Task: estimate the LAK on r2SCAN geometries result for an In atom (neighbours O at 2.19, 2.20, 2.24, 2.24 and 2.24 Å; H at 1.85 Å; nearest metal In at 3.28 Å; 1.85 Å from the defect) at interstitial H (charge -1; as H on metal; nearest metals In at 1.9 Å, In at 2.3 Å, In at 2.9 Å, Ga at 3.1 Å and Ga at 3.4 Å) in amorphous phase of In-Ga-Zn-O with 10:1:1 cation stoichiometry (remark: such values missed their lab check, which had only other elements; a learned potential made the glass; usually not the lowest form at this charge).
Answer: ¹¹⁵In quadrupolar coupling constant C_Q 230 MHz and EFG asymmetry parameter η 0.81

Q: What does r²SCAN give for a Zn atom (bonded to 4 O; 3.44 Å from the defect) at an O vacancy holding one H (charge -1; as H on metal; the missing O was bonded to 4 Zn; nearest metals Zn at 1.9 Å, Zn at 2.1 Å, Zn at 2.1 Å, Zn at 2.8 Å and Zn at 3.0 Å) in amorphous In-Ga-Zn oxide (In:Ga:Zn = 1:1:4) (remark: such values missed their lab check; a learned potential made the glass; it may ionize in a larger cell; metals trap two of the electrons, and in HSE06 such forms are almost never as stable as charge +1)?
A: The QCC C_Q for Zn-67 is 24.3 MHz and the EFG asymmetry parameter η is 0.74.

Q: What does r²SCAN give for an O atom (bonded to 1 In, 1 Ga and 1 Zn; 3.70 Å from the defect) at interstitial H (charge -1; as a hydroxyl; nearest metals Ga at 2.3 Å, Ga at 2.4 Å, Zn at 2.4 Å, In at 2.6 Å and Zn at 2.7 Å) in amorphous InGaZnO₄ (a-InGaZnO₄) (remark: such values missed their lab check; a learned potential made the glass; it may ionize in a larger cell; metals trap two of the electrons, and in HSE06 such forms are almost never as stable as charge +1; includes a lasting rearrangement of the glass)?
A: The electric quadrupole coupling constant C_Q of the O-17 nucleus is 4.29 MHz and the EFG asymmetry parameter η is 0.35.

Q: What does r2SCAN-D4//ωB97X-D3(BJ) give for the gas-phase dissociation SnCl(NH2) → Sn(NH2) + Cl (remark: not checked against measurements)?
A: The bond strength (BDE, 0 K) is 4.13 eV.

Q: What does PBEsol ΔSCF on r2SCAN+rVV10 geometries give for an N atom (bonded to 2 C and Si) of intact adsorbed SiMe3(NMe2) on Ir(111)-(2×2) with 0.25 ML of O in fcc sites (surface coverage 0.98 nm⁻²) (remark: not checked against measurements; at best metastable, as a reacted form is lower)?
A: The N 1s core-electron binding energy shift (ΔCEBE) from N with 2 C and one Si as bonded neighbours in an isolated DMATMS molecule, adsorbate-free work function added is 0.09 eV.

Task: estimate the HSE06 result for polar orthorhombic (Pca21) HfO2 with Al on 12.5% of the cation sites, Ti on 6.25% of the cation sites and compensating vacancies on 3.12% of the O sites (stress-free, one quasi-random Hf26Al4Ti2O62 cell) (remark: not checked against measurements; the polar phase is strongly distorted).
Answer: unit-cell edge length a 5.254 Å, b lattice parameter 4.961 Å and c-axis lattice parameter 5.046 Å

Task: estimate the BEEF-vdW on rescaled rev-vdW-DF2 geometries result for fluorine replacing one silicon atom in the outermost layer of the (0001) surface of Ti₅Si₃ terminated by silicon and titanium (off-site relaxation of F) (remark: the same calculation in rev-vdW-DF2 missed its lab check on pure metals; metastable, as the impurity lies over 1 eV lower away from the site; reference state: run without spin, though it may be magnetic).
Answer: ΔE_seg (this site minus the equivalent site at 5.1 Å depth) -2.32 eV

Q: What does ωB97M-V//ωB97X-D3(BJ) give for the gas-phase dissociation SeCl(NEtMe)⁻ (in loosely held pieces) → SeCl⁻ + NEtMe (remark: not checked against measurements)?
A: The ΔE of dissociation at 0 K is 1.57 eV.

Q: What does RPBE//rev-vdW-DF2 give for the surface reaction NH₃_ads → NH₂_ads + H_ads on Mo(110) with 4.5 × 10¹⁴ cm⁻² of preadsorbed N(CH₃)₂ (periodic surface cell of 1.12 square nanometres) (remark: not checked against measurements; the layer rearranges into a higher form than its reference, and a lower one may exist)?
A: The reaction energy for separately adsorbed reactants and products is -0.79 eV.

Task: estimate the HSE06 ΔSCF on r2SCAN+rVV10 geometries result for a surface O atom (bonded to Si; accepting an H bond from N, accepting an H bond from O; 0.4 Å below the adsorbate-free surface's top heavy atom) beside reacted Zr(NEtMe)4 (turned into C12H34N4Zr (with H2 from the slab, on O)) on amorphous SiO₂ surface at a coverage of 4.1 OH per nm² (surface coverage 0.69 nm⁻²) (remark: its lab check passed, but had no case like this; one small patch, and a learned potential made the glass; the surface is metastable, as it has a lower form; other products may be lower).
Answer: O 1s BE (vs. E_vac of the adsorbate-free surface, one-point calibration to experiment) 535.39 eV and E_B(O 1s) − E_B(substrate O 1s) -2.78 eV

Task: estimate the r2SCAN+rVV10 result for hydroxylated α-Al₂O₃(0001) (15.3 bridging OH per nm²) with adsorbed ClF₃ (adsorbed without dissociation, 0.73/nm²).
Answer: slab deformation energy 0.32 eV, adsorbate preparation energy 0.21 eV, interaction energy of adsorbate and substrate frozen in their adsorbed geometries -1.74 eV, nonlocal vdW term of the adsorption energy -0.23 eV, zero-point vibrational energy difference upon adsorption 0.02 eV and highest-frequency harmonic mode of the adsorbate 616 1/cm

Q: What does HSE06 give for polar orthorhombic (Pca21) ZrO2 with Sc on 6.25% of the cation sites and Nb on 6.25% of the cation sites (stress-free, one quasi-random Zr28Sc2Nb2O64 cell, single domain, axis 1 the long one and 3 along the polarization as counted from fluorite) (remark: not checked against measurements)?
A: The elastic stiffness coefficient c44 (Voigt notation) is 87 GPa, the elastic stiffness coefficient c55 (Voigt notation) is 78 GPa and the elastic stiffness coefficient c66 (Voigt notation) is 118 GPa.

Task: estimate the B2GP-PLYP-D3(BJ)//ωB97X-D3(BJ) result for the gas-phase dissociative electron attachment e⁻ + SnMeI2 → SnMeI⁻ + I (remark: not checked against measurements).
Answer: thermochemical threshold at 0 K 0.11 eV

Q: What does HSE06 (relaxed in HSE06) give for N on O's site in amorphous In-Zn oxide (In:Zn = 1:1) (at an O site originally bonded to Zn at 1.87 Å, Zn at 1.95 Å, In at 2.03 Å, Fermi level at the conduction band minimum, against ½N2 and ½O2) (remark: a learned potential made the glass; not checked against measurements, and a related check on crystals missed; one site in one model)?
A: The E_f (q = +1) is 4.95 eV and the E_f (q = 0) is 4.40 eV.

Q: What does r²SCAN give for B substituting for Si at the coincidence interface of B20 CoSi(001) with Ta-terminated WC-type TaN(0001) (solute on an Si site, 1.3 Å from the interface, 1.54 nm²/solute, 8:21 matched surface cells, rotated 0°, TaN strained by -0.5%/-1.5%) (remark: not checked against measurements; an idealized interface, with no sites tried inside the TaN; the host has moments that may be an artifact; the interface was relaxed in a higher electronic state)?
A: The E_seg relative to a substitutional site in bulk CoSi (negative if bound) is -1.51 eV.

Task: estimate the HISS result for interstitial H near the interface of Si₃N₄ on the polar faces of GaN (within amorphous Si₃N₄, 1.8 Å from interface 2, where it meets the (0001̄) nitrogen face of GaN, attached to 1 N at charge +1 versus 1 Si at charge -1) (remark: one site in one model; a metastable level in HSE06; the H stays a proton, with its electrons on the stack's own atoms; its depth differs with its charge; the same calculation in HSE06 missed its lab check).
Answer: (0/-1) charge transition level above the VBM of GaN 3.52 eV